Computed values

Calculations on SiGe$_{9}$ in Imm2 with SevenNet-l3i5 (machine-learned potential) yield a volume of 23.4 Å³/atom.